1. HfZr3S2Se4Te2 (Cm): r2SCAN+D3(BJ) mass density 5.647 g/cm³, mean NN distance 2.645 Å, cell parameter a 12.82 Å, lattice parameter b 7.599 Å, length of lattice vector c 9.107 Å, lattice angle β of the conventional cell 133.9 degrees
2. ScB4N5 (I-4m2): DFT-r2SCAN mass density 3.649 g/cm³, mean NN distance 1.639 Å, cell parameter a 2.679 Å, length of lattice vector c 20.06 Å, mean distance between the scandium site and the 4 closest atoms 2.007 Å
3. Rb4ClBr3 (Pm-3m), +1.2% uniaxial strain along [110]: DFT-HSE06 mass density 3.099 g/cm³, mean NN distance 3.450 Å, shortest Cl nearest-neighbour distance 3.450 Å, longest Cl–neighbour distance in the first coordination sphere 3.462 Å, average transverse strain -0.377 %
4. Ti4Cr (I4/m): DFT-r2SCAN mass density 5.056 g/cm³, mean NN distance 2.566 Å, cell parameter a 7.188 Å, length of lattice vector c 3.095 Å, mean distance between the chromium site and the 8 closest atoms 2.566 Å
5. SnPbSeTe (Pmm2): DFT-PBEsol mass density 7.227 g/cm³, mean NN distance 2.990 Å, cell parameter a 4.374 Å, lattice parameter b 6.204 Å, length of lattice vector c 4.508 Å, average first-shell bond length around the Pb site 3.105 Å
6. La3Zn2Ge (Cmmm): DFT-PBEsol mass density 6.812 g/cm³, mean NN distance 3.147 Å, cell parameter a 5.207 Å, lattice parameter b 15.81 Å, length of lattice vector c 3.672 Å, mean distance between the germanium site and the 8 closest atoms 3.166 Å
7. ZrTaS4 (Cm): r2SCAN+D3(BJ) mass density 5.311 g/cm³, mean NN distance 2.484 Å, cell parameter a 12.40 Å, lattice parameter b 3.417 Å, length of lattice vector c 5.989 Å, lattice angle β of the conventional cell 99.44 degrees
8. Cd3Zn3O2Te4 (Cm): DFT-r2SCAN mass density 5.798 g/cm³, mean NN distance 2.325 Å, cell parameter a 23.38 Å, lattice parameter b 3.981 Å, length of lattice vector c 6.621 Å, lattice angle β of the conventional cell 90.33 degrees
9. AuZn3 (P63/mmc): DFT-r2SCAN mass density 11.03 g/cm³, mean NN distance 2.723 Å, cell parameter a 5.572 Å, length of lattice vector c 4.403 Å, mean distance between the gold site and the 12 closest atoms 2.760 Å
10. Cd2I3Cl3 (C2): DFT-PBEsol mass density 3.514 g/cm³, mean NN distance 2.571 Å, cell parameter a 12.60 Å, lattice parameter b 6.482 Å, length of lattice vector c 10.17 Å, lattice angle β of the conventional cell 125.9 degrees
11. cubic perovskite potassium tantalum oxide, +2.4% uniaxial strain along [001]: DFT-r2SCAN mass density 6.890 g/cm³, mean NN distance 2.164 Å, shortest Ta nearest-neighbour distance 1.988 Å, longest Ta–neighbour distance in the first coordination sphere 2.043 Å, average transverse strain -0.350 % [measured: unstrained KTaO3 (cubic, Pm-3m): density = 7.015 g/cm³ (single crystal)]
12. AlGa3N3As (Cm): DFT-r2SCAN mass density 5.369 g/cm³, mean NN distance 2.011 Å, cell parameter a 12.48 Å, lattice parameter b 3.358 Å, length of lattice vector c 5.830 Å, lattice angle β of the conventional cell 116.6 degrees